Computed values

compound  case  method  remark  ionization potential [eV]
Sc2Te3  ultrathin sheet, uniaxially strained by +1% along a shortest lattice vector  DFT (PBE)  -  5.3
SnSSe  ultrathin sheet, uniaxially strained by -1.2% along a shortest lattice vector  PBEsol+SOC  doubtful  6.2